Calculated properties

Task: estimate the HSE result for the F–W complex (F$_{\mathrm{i}}$–W$_{\mathrm{In}}$) in IGZO (P2/m) (Ga and Zn ordered in rows, charge +1, spin 1/2, on the In site with 6 O at a mean 2.19 Å, about Cs symmetry, nucleus: Ga with 5 O at 1.86 to 2.09 Å, 3.64 Å from the atom with the most spin) (remark: sensitive to the k-mesh; the isotropic part lacks core polarization).
Answer: ⁶⁹Ga isotropic hyperfine coupling 11.1 MHz and ⁶⁹Ga anisotropic hyperfine parameter b (A∥ = a + 2b) 0.55 MHz

Q: What does LAK on r²SCAN geometries give for a Ga atom (bonded to 5 O; 2.58 Å from the defect) at an O vacancy holding two H (charge +2; as one H on metal and a hydroxyl; the missing O was bonded to 1 In, 1 Ga and 1 Zn; nearest metals Ga at 2.1 Å, Zn at 2.2 Å, In at 2.7 Å, Ga at 2.8 Å and Zn at 3.1 Å) in a-InGaZnO (In:Ga:Zn = 1:4:1) (remark: such values missed their lab check; a learned potential made the glass)?
A: The C_Q(⁷¹Ga) is 11.3 MHz.

Q: What does r²SCAN+rVV10 give for Mn_4 on Ru(0001)-(2×2)-O (0.25 ML, hcp sites) (remark: the slab's magnetism may be an artefact; this method missed its lab check; reactions weren't searched for, so a lower one may exist)?
A: The energy of a surface-bond-breaking form relative to the ground-state intact form is -2.18 eV.

Q: What does binary-encounter-Bethe (BEB) theory on Hartree-Fock orbitals with an ωB97M-V threshold give for gaseous Mg(NH2)(NHtBu) (name: amido(tert-butylamido)magnesium) (remark: not checked against measurements)?
A: The energy of the electron-impact ionisation cross-section maximum is 72 eV.

Q: What does r²SCAN ΔSCF on r²SCAN+rVV10 geometries give for a C atom (in C3H10NSi; bonded to 3 H and Si; one of 3 alike) of reacted SiMe3(NHSiMe3) (split into C3H10NSi (on Hf) and C3H9Si (on O)) on HfO$_{2}$(001) (monoclinic, clean surface) (adsorbed at a surface density of 0.95 × 10¹⁴ per cm²) (remark: not checked against measurements; the surface is metastable, as it has a lower form; other products may be lower)?
A: The core-level C 1s binding-energy shift (relative to C bonded to 3 H and Si in gaseous SiMe3(NHSiMe3)) is -0.51 eV, the initial-state part of the C 1s shift (relative to C bonded to 3 H and Si in gaseous SiMe3(NHSiMe3)) is 0.62 eV and the final-state (screening) part of the C 1s shift (relative to C bonded to 3 H and Si in gaseous SiMe3(NHSiMe3)) is -1.13 eV.

Task: estimate the r²SCAN+rVV10 result for (010)-oriented α-MoO$_{3}$ with 3.1 HBr/nm² adsorbed on a previously adsorbate-free surface (surface unit cell of 1.29 nm²) (remark: a rebuilt layer, which a real surface needn't reach; from a provisional projection; the slab may be too thin).
Answer: mean ICOHP of the intact O–Mo back bonds before modification, for surface O bonded to 1 H of the added atoms -5.21 eV and average O-Mo back-bond ICOHP after surface modification (unbroken bonds, surface O with 1 added H) -4.66 eV

Q: What does harmonic transition-state theory on RPBE//rev-vdW-DF2 give for the reaction Al(iPr-amd)I* → Al(iPr-amd)* + I* on Al-terminated NiAl(100) (iPr-amd: N,N'-diisopropylacetamidinate) (remark: the barrier may be far too high, as the top wasn't joined to the reactant; no saddle, as the path falls straight to the products)?
A: The log₁₀ of the forward rate constant k$_{f}$ (s⁻¹) at 200 °C is 8.6, the log₁₀ of the forward rate constant k$_{f}$ (s⁻¹) at 300 °C is 9.3, the log₁₀ of the forward rate constant k$_{f}$ (s⁻¹) at 400 °C is 9.8 and the log10 of the reverse reaction rate per site in s⁻¹ at unit coverages and 300 °C is 7.6.

Task: estimate the DD-r²SCAN + one-dimensional multiphonon theory with HSE06 coupling result for the vacancy–Zn complex (v$_{\mathrm{N}}$–Zn$_{\mathrm{Al}}$) in aluminum nitride (total magnetic moment 1 μB for q = -1 and 0 μB for q = -2) (remark: a lower electronic state was found; such values missed their lab check badly, and real capture can be far faster).
Answer: direct multiphonon electron capture cross-section at 300 K, charge state -1 3.9e-18 cm²

Q: What does HSE give for Mo on the Zr site (Mo$_{\mathrm{Zr}}$) in monoclinic zirconium oxide (charge 0, spin 1, about C1 symmetry, nucleus: Zr with 7 O at 2.05 to 2.28 Å, 3.43 Å from the atom with the most spin)?
A: The net spin within the atom's Voronoi cell is 0.005 electrons, the net s-electron spin within the atom's projector augmented-wave sphere is 0.002 electrons and the integrated d spin density inside the atomic PAW sphere is 0.003 electrons.

Q: What does HSE give for the Zr–C complex (Zr$_{\mathrm{Al}}$–C$_{\mathrm{O}}$) in sapphire (aluminium oxide) (charge 0, spin 1/2, about C1 symmetry, nucleus: O with 4 Al at 1.85 to 2.01 Å, 2.66 Å from the atom with the most spin)?
A: The N$_{p}$↑ − N$_{p}$↓ in the atom's PAW sphere is 0.025 electrons.

Task: estimate the transition-state theory on r²SCAN on r²SCAN+rVV10 geometries result for one H2 molecule in Ta$_{3}$N$_{5}$ in non-crystalline form (remark: not checked against measurements; a learned potential made the glass; for the intact gas, which may also react with the glass; may be too low, as a cell with no path isn't counted; uncertain by an order of magnitude or more; a real film may be far more permeable).
Answer: common logarithm of the infinite-dilution permeability in mol m⁻¹ s⁻¹ Pa⁻¹ at T = 25 °C (median of 2 supercells) -47.5, common logarithm of the infinite-dilution permeability in mol m⁻¹ s⁻¹ Pa⁻¹ at T = 200 °C (median of 2 supercells) -35.0 and common logarithm of the infinite-dilution permeability in mol m⁻¹ s⁻¹ Pa⁻¹ at T = 400 °C (median of 2 supercells) -28.7

Q: What does rev-vdW-DF2 give for InMe3 adsorbed on bare WC(0001), ending in W (coverage 1.14 per nm², reacted: split into InCH3 (on W) and 2 × CH3 (on W), 2 In-C bonds opened)?
A: The minimum In-W distance between adsorbate In and surface W is 2.66 Å.